First-principles data

| compound | case | theory | remark | mean adsorption energy per O atom, O taken from gaseous H₂O minus H₂, negative if exothermic [eV] |
|---|---|---|---|---|
| layer of atomic O on the Si-terminated C49-TiSi2(021) surface | axes a < c < b, 4.9 O atoms/nm² | BEEF-vdW on rescaled rev-vdW-DF2 geometries | the same calculation in rev-vdW-DF2 missed its lab check on pure metals; the real surface would probably be partly covered by its own adatoms | -1.21 |
| adsorbed layer of atomic oxygen on the Si/Ti-terminated TiSi(210) surface | axes b < c < a, 10.3 O atoms/nm² | RPBE on rescaled rev-vdW-DF2 geometries | the same calculation in rev-vdW-DF2 missed its lab check on pure metals | -1.04 |
| a layer of atomic O on the Si/Ti-terminated Ti5Si3(0001) surface | 10.4 O atoms/nm² | r²SCAN+rVV10 on rescaled rev-vdW-DF2 geometries | the same calculation in rev-vdW-DF2 missed its lab check on pure metals; the slab may have a lower magnetic state; metastable, as a structure with one of the layer's atoms under the surface lies lower | -1.78 |